Computed values

| Compound | Symmetry | Case | Method | Remark | Result |
|---|---|---|---|---|---|
| a-InGaZnO₄ model prepared by cooling at 270 K/ps | - | O vacancy (charge +1; the missing O was bonded to 2 Ga and 1 Zn; nearest metals Ga at 1.8 Å, Ga at 2.0 Å, Zn at 2.5 Å, Zn at 3.1 Å and In at 3.3 Å) | LAK on r2SCAN geometries | not checked against measurements; a learned potential made the glass; this form is never the stable one in HSE06 | standard deviation of the full EPR spectrum due to In, Ga and H hyperfine splittings 50.6 mT; standard deviation of the full EPR spectrum due to In, Ga and H hyperfine splittings excluding the largest-contributing nucleus 34.9 mT; spin participation number divided by the number of atoms in the cell (N ≈ 170) 0.058 |
| α-quartz SiO₂ | #154 | H–F defect pair (Hᵢ–Fᵢ), charge +1, spin 1/2, about C1 symmetry, nucleus: Si with 4 O at 1.59 to 1.69 Å, 1.69 Å from the atom with the most spin | HSE06 | HSE06, which gave the structure, may spread the hole too far; the isotropic part lacks core polarization | ²⁹Si HFC Axx (principal value of smallest magnitude) 22.1 MHz; ²⁹Si hyperfine parameter A2 (principal values ordered by magnitude) 24.0 MHz; largest-magnitude principal value of the ²⁹Si hyperfine tensor 24.9 MHz |